Simulation summary

r2SCAN predicts that the 10 non-hydroxyl O atoms (those within 4 Å of the defect) at interstitial H (charge -1; as a hydroxyl; nearest metals Zn at 2.4 Å, Zn at 2.5 Å, In at 2.7 Å, In at 2.8 Å and Ga at 3.2 Å) in amorphous InGaZnO4 (cooled at 270 K/ps) (remark: not checked against measurements; a learned potential made the glass; metals trap two of the electrons, and in HSE06 such forms are almost never as stable as charge +1; without the cell's charged background, about 0.2 eV higher per unit of positive charge) has a mean O 1s binding energy shift in the initial-state approximation, relative to the same atoms without the defect of -0.12 eV.
r2SCAN predicts that the 11 O atoms (those within 4 Å of the defect) at an O vacancy holding one H (charge +1; as H on metal; the missing O was bonded to 3 In and 1 Ga; nearest metals In at 2.2 Å, In at 2.2 Å, In at 2.3 Å, Ga at 2.4 Å and In at 3.1 Å) in non-crystalline In–Ga–Zn oxide with [In]:[Ga]:[Zn] = 4:1:1 (remark: not checked against measurements; a learned potential made the glass; without the cell's charged background, about 0.2 eV higher per unit of positive charge) has a mean O 1s binding energy shift in the initial-state approximation, relative to the same atoms without the defect of 0.22 eV.
r2SCAN predicts that the 11 non-hydroxyl O atoms (those within 4 Å of the defect) at interstitial H (charge -1; as a hydroxyl; nearest metals In at 2.7 Å, In at 2.7 Å, In at 2.7 Å, Ga at 2.8 Å and In at 3.2 Å) in amorphous In-Ga oxide (In:Ga = 3:1) (remark: not checked against measurements; a learned potential made the glass; metals trap two of the electrons, and in HSE06 such forms are almost never as stable as charge +1; includes a lasting rearrangement of the glass; without the cell's charged background, about 0.2 eV higher per unit of positive charge) has a mean O 1s binding energy shift in the initial-state approximation, relative to the same atoms without the defect of 0.18 eV.
r2SCAN gives the 12 O atoms (those within 4 Å of the defect) at an O vacancy (charge +2; the missing O was bonded to 4 Zn; nearest metals Zn at 1.9 Å, Zn at 2.3 Å, Zn at 2.3 Å, Zn at 2.6 Å and Zn at 3.1 Å) in amorphous In-Zn oxide (In:Zn = 1:5) (remark: not checked against measurements; a learned potential made the glass; without the cell's charged background, about 0.2 eV higher per unit of positive charge) a mean O 1s binding energy shift in the initial-state approximation, relative to the same atoms without the defect of 0.14 eV.